First-principles data

chalcopyrite-type SnZnP2(1 0 3) was studied in r2SCAN meta-GGA, where its surface energy σ equals 0.91 J/m2.
monoclinic CrReOF5·4H2O(0 0 1) (space group P2_1, No. 4) was studied in r2SCAN+U+rVV10, where its surface energy σ equals 0.65 J/m2.
tetragonal CdLiPS4(1 2 3) (space group I-4, No. 82) was studied in r2SCAN meta-GGA, where its surface energy σ equals 0.35 J/m2.
Within r2SCAN meta-GGA, monoclinic RuNdBa2O6(3 1 -1) (space group C2/m, No. 12) is found to have a surface energy σ of 1.09 J/m2.
Within r2SCAN meta-GGA, monoclinic Pd3Ni7(3 1 0) (space group C2/m, No. 12) is found to have a surface energy σ of 1.95 J/m2.
orthorhombic CoFeB(0 2 1) (space group Fmmm, No. 69) was studied in r2SCAN meta-GGA, where its surface energy σ equals 2.83 J/m2.
orthorhombic FeMn(0 1 1) (space group Pmma, No. 51) was studied in r2SCAN meta-GGA (remark: perhaps lowered by a distortion), where its surface energy σ equals 1.74 J/m2.
orthorhombic GaCoMg(0 1 1) (space group Imma, No. 74) was studied in r2SCAN meta-GGA, where its surface energy σ equals 1.26 J/m2.
Within r2SCAN meta-GGA, tetragonal PdSe(1 1 0) (space group P4_2/mbc, No. 135) is found to have a surface energy σ of 0.77 J/m2.
tetragonal Cu4BaS4(2 1 1) (space group I4/m, No. 87) was studied in r2SCAN meta-GGA, where its surface energy σ equals 0.41 J/m2.
Within r2SCAN meta-GGA, monoclinic NiCoTb3(2 0 -1) (space group C2/m, No. 12) is found to have a surface energy σ of 0.98 J/m2.
trigonal Ga2ZnSc3(11-21) (space group P-3m1, No. 164) was studied in r2SCAN meta-GGA, where its surface energy σ equals 1.46 J/m2.